First-principles data

crystal & system & functional & remark & result \\
\hline
α-alumina & Cu dopant on an Al site, charge 0, spin 1, about C3 symmetry, nucleus: Cu with 6 O at 1.93 to 2.00 Å, part of the defect and with the most spin & r2SCAN on HSE06 geometries & not checked against measurements & quadrupole coupling eQVzz/h of ⁶³Cu -1.22 MHz \\
layered hexagonal (held flat) AlN with Hf on 6.25% of the cation sites and compensating vacancies on 2.08% of the cation sites & stress-free, one quasi-random Al44Hf3N48 cell & r2SCAN+rVV10 & - & volume per cation site 20.01 Å³; c/a ratio 1.268 \\